First-principles data

Calculations on GaCu2S3 (Cc) with r2SCAN+DMFT at 600 K with a fixed double counting, paramagnetic yield a DMFT bandgap Eg in the PM phase of 0.0 eV, an effective mass enhancement from dynamical mean-field theory of 1.02, a Sommerfeld coefficient γ per formula unit from DMFT of 6.2 mJ/(mol K²), a largest DMFT instantaneous on-site magnetic moment (z component) of 0.42 Bohr magnetons and a largest long-time local moment (z component, paramagnetic DMFT) of 0.03 Bohr magnetons.
With r2SCAN+DMFT at 600 K with a fixed double counting, paramagnetic, we obtain for CrHf8B18 (R-3m) (double counting: fixed, bands: r2scan, kelvin: 600) a DMFT bandgap Eg in the PM phase of 0.0 eV, a DMFT persistent local moment of 1.27 Bohr magnetons and a DMFT instantaneous local magnetic moment of 2.3 Bohr magnetons.
With PBEsol+DMFT at 600 K with a fixed double counting, paramagnetic, we obtain for Al2PdFe (Fm-3m) (double counting: fixed, bands: pbesol, kelvin: 600) a DMFT bandgap Eg in the PM phase of 0.0 eV, an effective mass enhancement from dynamical mean-field theory of 2.41, a Sommerfeld coefficient γ per formula unit from DMFT of 13.8 mJ/(mol K²), a largest long-time local moment (z component, paramagnetic DMFT) of 0.82 Bohr magnetons and a largest DMFT instantaneous on-site magnetic moment (z component) of 1.80 Bohr magnetons.
With r2SCAN+DMFT at 600 K with a fixed double counting, paramagnetic, we obtain for Al3Mn4Ta2C3 (Cmcm) (double counting: fixed, bands: r2scan, kelvin: 600) a DMFT bandgap Eg in the PM phase of 0.0 eV, a largest long-time local moment (z component, paramagnetic DMFT) of 0.52 Bohr magnetons and a largest DMFT instantaneous on-site magnetic moment (z component) of 1.99 Bohr magnetons.